Formula; Space group; System; Method; Mean separation ⟨d⟩ between platinum and its 10 closest neighbors [Å]
PtFeNb₂Ta₂; Cmme, #67; superlattice period 1 + 1; DFT (r2SCAN); 2.686